Simulation summary

H interstitial in amorphous In-Ti-O (In:Ti = 5:1), realization no. 4 of the 155-atom cell / DD-PBE0 + transition-state theory with r²SCAN prefactors (remark: a learned potential made the glass; the activation energy is too high, to judge by measurements on In-Ga-Zn oxides) / activation energy of the defect's diffusivity (charge +1, 100 to 400 °C): 1.00 eV / log10 of the diffusivity's Arrhenius prefactor in cm²/s (charge +1, 100 to 400 °C): -1.5
H_i in a-In-W-Zn-O (In:W:Zn = 3:1:2), realization no. 2 of the 155-atom cell / HSE06 + transition-state theory with r²SCAN prefactors (remark: a learned potential made the glass; the activation energy is too high, to judge by measurements on In-Ga-Zn oxides) / activation energy of the defect's diffusivity (charge +1, 100 to 400 °C): 1.00 eV / log10 of the diffusivity's Arrhenius prefactor in cm²/s (charge +1, 100 to 400 °C): -2.0
an O vacancy in amorphous In-Ga-Zn oxide (In:Ga:Zn = 1:1:2), 162-atom sample no. 4 / HISS + transition-state theory with r²SCAN prefactors (remark: a learned potential made the glass; not checked against measurements; corrected for the glass's own relaxation) / activation energy of the defect's diffusivity (charge +2, 100 to 400 °C): 1.17 eV / log10 of the diffusivity's Arrhenius prefactor in cm²/s (charge +2, 100 to 400 °C): -2.2
oxygen vacancy in amorphous indium–gallium–zinc oxide (In:Ga:Zn atomic ratio 3:1:1), realization no. 7 of the 168-atom cell / HSE06 + transition-state theory with r²SCAN prefactors (remark: a learned potential made the glass; not checked against measurements; the highest saddle's energy is only estimated; corrected for the glass's own relaxation) / activation energy of the defect's diffusivity (charge +2, 100 to 400 °C): 1.16 eV / log10 of the diffusivity's Arrhenius prefactor in cm²/s (charge +2, 100 to 400 °C): -0.5